Calculated properties

Within r2SCAN+rVV10, adsorption structure of N2H4 on bare, non-hydroxylated m-HfO2(-111) (not dissociated, surface concentration 0.76E14 cm-2) is found to have an adsorption energy, negative when adsorption is favourable of -2.09 eV.
SiH2(NHtBu)2 adsorbed on α-cristobalite SiO2(101) with 2.4 OSiMe3 and 2.4 OH per nm² (not dissociated, surface concentration 0.61E14 cm-2) was studied in HSE06-D3//r2SCAN+rVV10 (remark: not checked against measurements; distant slab atoms move, so it may depend on the cell's size; one of several forms of this termination), where its adsorption energy, negative when adsorption is favourable equals -0.61 eV.